First-principles data

- Ca2LaNbO6 (R3): DFT (r2SCAN) magnetic moment 0.00 μB per atom
- LaRh (Cmcm, no. 63): DFT (r2SCAN) density 8.51 g/cm³, energy above competing phases 44 meV/atom, cohesive energy 5.45 eV/atom, states at Fermi level 0.33 per eV per atom